Simulation summary

- HgAcO6I (P312), +3% (0001) biaxial strain: r2SCAN+D3(BJ) calculated smallest direct gap 1.940 eV
- Al6P5As (C222), P = 2 GPa: HSE06 hybrid DFT calculated smallest direct gap 2.193 eV